DFT results

According to DD-r2SCAN, phosphorus replacing hafnium (P_Hf) in monoclinic hafnium(IV) oxide (in its lowest form at each charge) (remark: not checked against measurements) has a lowest principal value of the elastic dipole (positive if it expands the crystal) (charge +1, Fermi level at the valence band top) of -13.4 eV, a middle principal value of the elastic dipole (positive if it expands the crystal) (charge +1, Fermi level at the valence band top) of 6.9 eV and a highest principal value of the elastic dipole (positive if it expands the crystal) (charge +1, Fermi level at the valence band top) of 13.1 eV.

At the r²SCAN level, a pair made of a nitrogen vacancy defect and boron replacing aluminum (Vac_N–B_Al) in 2H-aluminium nitride (in its lowest form at each charge) (remark: not checked against measurements) shows a lowest principal value of the elastic dipole (positive if it expands the crystal) (charge 0) of -16.6 eV, a middle principal value of the elastic dipole (positive if it expands the crystal) (charge 0) of -15.8 eV and a highest principal value of the elastic dipole (positive if it expands the crystal) (charge 0) of -0.6 eV.

According to GGA-PBEsol, interstitial sulfur (S_i) in alpha-quartz silicon(IV) oxide (in the lowest form on its migration path) (remark: a rival form or path lies close; not checked against measurements) has a lowest principal value of the elastic dipole (positive if it expands the crystal) (charge -2, Fermi level at the valence band top) of 2.4 eV, a middle principal value of the elastic dipole (positive if it expands the crystal) (charge -2, Fermi level at the valence band top) of 5.4 eV and a highest principal value of the elastic dipole (positive if it expands the crystal) (charge -2, Fermi level at the valence band top) of 10.4 eV.

At the r²SCAN level, interstitial arsenic (As_i) in diamond cubic elemental silicon (in its lowest form at each charge) shows a lowest principal value of the elastic dipole (positive if it expands the crystal) (charge +1, Fermi level at the valence band top) of 10.5 eV, a middle principal value of the elastic dipole (positive if it expands the crystal) (charge +1, Fermi level at the valence band top) of 10.9 eV and a highest principal value of the elastic dipole (positive if it expands the crystal) (charge +1, Fermi level at the valence band top) of 21.3 eV.

According to HSE06, C on N's site next to interstitial H in beta-Si3N4 (P63/m) (in its lowest form at each charge) (remark: the pair may not be bound; not checked against measurements) has a lowest principal value of the elastic dipole (positive if it expands the crystal) (charge +2, Fermi level at the valence band top) of -10.0 eV, a middle principal value of the elastic dipole (positive if it expands the crystal) (charge +2, Fermi level at the valence band top) of 14.0 eV and a highest principal value of the elastic dipole (positive if it expands the crystal) (charge +2, Fermi level at the valence band top) of 14.0 eV.

At the r²SCAN level, tungsten replacing silicon (W_Si) in 4H-carborundum (in its lowest form at each charge) (remark: not checked against measurements) shows a lowest principal value of the elastic dipole (positive if it expands the crystal) (charge 0) of 7.8 eV, a middle principal value of the elastic dipole (positive if it expands the crystal) (charge 0) of 12.9 eV and a highest principal value of the elastic dipole (positive if it expands the crystal) (charge 0) of 12.9 eV.

At the DD-r2SCAN level, interstitial F next to interstitial F in InGaZnO4 (P2/m) (with its cations ordered, in its lowest form at each charge) (remark: not checked against measurements) shows a lowest principal value of the elastic dipole (positive if it expands the crystal) (charge -2, Fermi level at the valence band top) of 3.8 eV, a middle principal value of the elastic dipole (positive if it expands the crystal) (charge -2, Fermi level at the valence band top) of 21.6 eV and a highest principal value of the elastic dipole (positive if it expands the crystal) (charge -2, Fermi level at the valence band top) of 30.2 eV.

According to DD-r2SCAN, cadmium replacing aluminum (Cd_Al) in alpha-aluminum(III) oxide (in its lowest form at each charge) (remark: the supercell may bias an open shell's anisotropy; not checked against measurements) has a lowest principal value of the elastic dipole (positive if it expands the crystal) (charge +1, Fermi level at the valence band top) of 15.9 eV, a middle principal value of the elastic dipole (positive if it expands the crystal) (charge +1, Fermi level at the valence band top) of 15.9 eV and a highest principal value of the elastic dipole (positive if it expands the crystal) (charge +1, Fermi level at the valence band top) of 21.3 eV.

According to HSE06, a pair made of a nitrogen vacancy defect and a gallium vacancy defect (Vac_N–Vac_Ga) in α-gallium mononitride (in its lowest form at each charge) (remark: not checked against measurements) has a lowest principal value of the elastic dipole (positive if it expands the crystal) (charge -1, Fermi level at the valence band top) of -5.8 eV, a middle principal value of the elastic dipole (positive if it expands the crystal) (charge -1, Fermi level at the valence band top) of -2.1 eV and a highest principal value of the elastic dipole (positive if it expands the crystal) (charge -1, Fermi level at the valence band top) of 1.9 eV.

At the HSE06 level, nitrogen replacing oxygen (N_O) in beta-gallium sesquioxide (in its lowest form at each charge) (remark: the supercell may bias an open shell's anisotropy; not checked against measurements) shows a lowest principal value of the elastic dipole (positive if it expands the crystal) (charge 0) of 0.3 eV, a middle principal value of the elastic dipole (positive if it expands the crystal) (charge 0) of 2.9 eV and a highest principal value of the elastic dipole (positive if it expands the crystal) (charge 0) of 3.8 eV.

At the HSEsol level, tin replacing zirconium (Sn_Zr) in monoclinic zirconium(IV) oxide (in its lowest form at each charge) (remark: not checked against measurements) shows a lowest principal value of the elastic dipole (positive if it expands the crystal) (charge 0) of -3.1 eV, a middle principal value of the elastic dipole (positive if it expands the crystal) (charge 0) of -0.7 eV and a highest principal value of the elastic dipole (positive if it expands the crystal) (charge 0) of 1.7 eV.

According to DD-r2SCAN, Co on Ge's site in rutile GeO2 (P42/mnm) (in its lowest form at each charge) (remark: not checked against measurements) has a lowest principal value of the elastic dipole (positive if it expands the crystal) (charge -1, Fermi level at the valence band top) of -0.8 eV, a middle principal value of the elastic dipole (positive if it expands the crystal) (charge -1, Fermi level at the valence band top) of 1.2 eV and a highest principal value of the elastic dipole (positive if it expands the crystal) (charge -1, Fermi level at the valence band top) of 3.2 eV.